Calculated properties

| Crystal | System | Method | Remark | Gain ΔN_s in sphere-integrated s-state occupation, referenced to the same atom in the defect-free system |
|---|---|---|---|---|
| amorphous gallium-zinc oxide (1:1 Ga:Zn) | Zn atom (with a share of the trapped electrons; neighbours O at 1.89, 1.93 and 2.18 Å; nearest metal Ga at 2.40 Å; 4.86 Å from the defect) at interstitial H (charge -1; as a hydroxyl; nearest metals Zn at 2.4 Å, Ga at 2.4 Å, Zn at 2.4 Å, Zn at 2.6 Å and Ga at 3.2 Å) | r2SCAN | a learned potential made the glass; metals trap two of the electrons; includes a lasting rearrangement of the glass | 0.08 |
| amorphous indium gallium zinc oxide with an atomic ratio of In:Ga:Zn = 1:3:2 | In atom (with a share of the trapped electrons; neighbours O at 2.15, 2.26, 2.30, 2.37 and 2.62 Å; nearest metal In at 2.90 Å; 2.84 Å from the defect) at interstitial H (charge -1; as a hydroxyl; nearest metals Zn at 2.6 Å, Zn at 2.7 Å, Ga at 2.7 Å, In at 2.8 Å and Ga at 2.9 Å) | r2SCAN | a learned potential made the glass; metals trap two of the electrons, and in HSE06 such forms are almost never as stable as charge +1 | 0.09 |
| amorphous In-Ga-Zn oxide (In:Ga:Zn = 2:1:1) | Ga atom (with a share of the trapped electrons; neighbours O at 1.99, 2.05, 2.06 and 2.18 Å; nearest metal Ga at 2.64 Å; 1.58 Å from the defect) at an O vacancy with one H 2.1 Å away (charge -1; as H on metal; the missing O was bonded to 2 Ga and 1 Zn; the metals nearest to the vacant site are Ga at 1.6 Å, Zn at 1.9 Å, Ga at 1.9 Å, Ga at 2.7 Å and Zn at 3.4 Å) | r2SCAN | a learned potential made the glass; it may ionize in a larger cell; metals trap two of the electrons, and in HSE06 such forms are almost never as stable as charge +1 | 0.14 |
| amorphous Ga-Zn oxide (Ga:Zn = 2:1) | Zn atom (with a share of the trapped electrons; neighbours O at 1.99, 2.00 and 2.06 Å; nearest metal Ga at 2.56 Å; 4.32 Å from the defect) at interstitial H (charge -1; as a hydroxyl; nearest metals Ga at 2.4 Å, Ga at 2.4 Å, Ga at 2.7 Å, Zn at 2.8 Å and Ga at 3.1 Å) | r2SCAN | a learned potential made the glass; metals trap two of the electrons; includes a lasting rearrangement of the glass | 0.06 |
| amorphous indium-gallium oxide (1:2 In:Ga) | In atom (with a share of the trapped electrons; neighbours O at 2.15, 2.21, 2.28 and 2.63 Å; nearest metal In at 2.77 Å; 3.51 Å from the defect) at interstitial H (charge -1; as a hydroxyl; nearest metals Ga at 2.4 Å, Ga at 2.4 Å, Ga at 2.5 Å, Ga at 2.7 Å and In at 2.9 Å) | r2SCAN | a learned potential made the glass; metals trap two of the electrons, and in HSE06 such forms are almost never as stable as charge +1; includes a lasting rearrangement of the glass | 0.20 |
| amorphous indium-gallium oxide (1:1 In:Ga) | In atom (with a share of the trapped electrons; neighbours O at 2.11, 2.20, 2.24 and 2.33 Å; nearest metal In at 2.66 Å; 3.5 Å from the defect) at interstitial H (charge -1; as a hydroxyl; nearest metals Ga at 2.3 Å, Ga at 2.6 Å, In at 2.6 Å, Ga at 2.6 Å and In at 2.7 Å) | r2SCAN | a learned potential made the glass; metals trap two of the electrons, and in HSE06 such forms are almost never as stable as charge +1; includes a lasting rearrangement of the glass | 0.15 |
| amorphous indium gallium zinc oxide with an atomic ratio of In:Ga:Zn = 3:1:2 | In atom (with a share of the trapped electrons; neighbours O at 2.18, 2.25, 2.26, 2.36 and 2.43 Å; nearest metal Zn at 2.84 Å; 1.83 Å from the defect) at an O vacancy (charge 0; the missing O was bonded to 1 In and 2 Zn; nearest metals Zn at 1.7 Å, Zn at 1.8 Å, In at 1.8 Å, In at 3.2 Å and Ga at 3.5 Å) | r2SCAN | a learned potential made the glass | 0.09 |
| amorphous indium-zinc oxide (1:2 In:Zn) | In atom (with a share of the trapped electrons; neighbours O at 2.16, 2.20, 2.21 and 2.39 Å; nearest metal Zn at 2.83 Å; 1.82 Å from the defect) at an O vacancy with one H 2.4 Å away (charge -1; as H on metal; the missing O was bonded to 2 In and 2 Zn; the metals nearest to the vacant site are In at 1.8 Å, Zn at 2.2 Å, In at 2.4 Å, Zn at 2.4 Å and Zn at 3.5 Å) | r2SCAN | a learned potential made the glass; it may ionize in a larger cell; metals trap two of the electrons, and in HSE06 such forms are almost never as stable as charge +1 | 0.16 |